1. rhombohedral Pb4Hf3TeO13 [R3m]: HSE06, of the electrons alone, at long wavelengths birefringence 0.018, refractive index n 2.194